DFT results

PET-MAD-S 1.6 (machine-learned potential) gives cubic PbZrO3 (Pm-3m) a compression modulus of 169 GPa. Experimentally, PbZrO3 (Pbam) has a bulk modulus of 102 GPa.